rock-salt potassium bromide (space group Fm-3m), (001) facet, 9.8 Å film / LDA / calculated VBM–CBM gap 4.1 eV; vs experiment: bulk KBr (Fm-3m): band gap 7.6 eV
MoInO4 (space group P2_1/c), (001) facet, 7.3 Å film / LDA / valence band maximum below the vacuum level 6.6 eV
Na4NiPdCr2F14 (space group C2/m) / HSE / largest local magnetic moment (spin contribution) 2.377 μ_B
Ti8Al2C3NO2 (space group Cm) / GGA-PBEsol / enthalpy of formation -1.5 eV per atom
LaPdGaAl2 (space group Imm2) / PET-MAD-S 1.6 (machine-learned potential) / arithmetic mean of the Voigt and Reuss shear moduli 34.55 GPa / Hill Young's modulus EH 90.06 GPa / Poisson's ratio (Voigt–Reuss–Hill average) 0.303 / longitudinal wave speed cL in a polycrystal 4.487 km s⁻¹ / polycrystalline transverse sound velocity 2.385 km s⁻¹ / elastic Debye temperature θD 291.4 K
SrSiO3 (space group Pm-3m), Ni substituting for Si, 1 in 8 / GGA-PBEsol / substitution energy E_sub 7.0 eV
LaRh2P2 (space group P4/nmm), (100) facet, 8.3 Å film / r²SCAN / electronic DOS in a window of about ±0.2 eV centered on the Fermi energy 0.380 states/eV per atom
NbAu2Ag (space group P4/mmm), (110) facet, 8.1 Å film / LDA / electronic DOS in a window of about ±0.2 eV centered on the Fermi energy 0.889 states/eV per atom
In2GaP2As (space group I-4m2), (100) facet, 8.2 Å film / HSE / valence band maximum below the vacuum level 5.4 eV
MgLa2Y (space group I-4m2) / r²SCAN / unit-cell edge length a 5.032 Å / lattice parameter c 10.28 Å
HfPd4Zn5 (space group P4/mmm), (101) facet, 6.0 Å film / r²SCAN / electronic DOS in a window of about ±0.2 eV centered on the Fermi energy 0.520 states/eV per atom
AlNbCN (space group P3m1), neutral aluminum vacancy, 36-atom cell, from the pure elements / r2SCAN+SOC / ΔEf 2.1 eV
MnNi3Ga2 (space group P-3m1) / LDA / net magnetic moment μ 0.7 μB per atom
wolframite-type nickel tungstate, iron substitutional on tungsten, 1 in 4 / r²SCAN (remark: not the ground state) / unit-cell edge length a 4.494 Å / cell parameter along the b axis 5.556 Å / lattice parameter c 4.875 Å / average distance from the impurity site to the 6 nearest atoms 1.897 Å / ΔV/V (per-atom volumes) -4.305 %
Sr2MgRh4As3 (space group C222) / r2SCAN+SOC / electronic DOS in a window of about ±0.4 eV centered on the Fermi energy 0.526 states/eV per atom
ZrNb3C3 (space group R3m), neutral niobium vacancy (site 3 of 3), 28-atom cell / GGA-PBEsol / electronic DOS in a window of about ±0.4 eV centered on the Fermi energy 0.516 states/eV per atom
Ca2ZnO3 (space group Immm), (010) facet, 14.0 Å film / vdW-DF3-opt2 / valence band maximum below the vacuum level 4.5 eV
ordered Ta0.6Nb0.4 (space group I4/mmm), neutral niobium vacancy, 25-atom cell / r²SCAN / electronic DOS in a window of about ±0.4 eV centered on the Fermi energy 1.308 states/eV per atom
β-nickel pyrophosphate, neutral oxygen vacancy (site 1 of 3), 33-atom cell, from the pure elements / GGA-PBEsol (remark: not the ground state) / ΔEf 3.4 eV
BaMo2F8 (space group Immm), (010) facet, 8.3 Å film / r²SCAN (remark: not the ground state) / calculated VBM–CBM gap 2.0 eV
MgLaIr2Ge2 (space group P-3m1), (10-10) facet, 7.5 Å film / GGA-PBEsol / average nearest-neighbour interatomic distance 2.553 Å / slab thickness between the outermost nuclei 6.513 Å / separation of the closest pair of atoms 2.342 Å
TiMo3C2N2 (space group P3m1), neutral Ti-on-Mo antisite (site 1 of 3), 32-atom cell, from the pure elements / PET-OMat-S (machine-learned potential) / ΔEf -1.1 eV
InAlBP3 (space group Imm2), (010) surface, 3.7 Å film / r²SCAN / surface energy γ 0.6 J m⁻²
WPd4 (space group I4/m) / r²SCAN / volume 15 Å^3/atom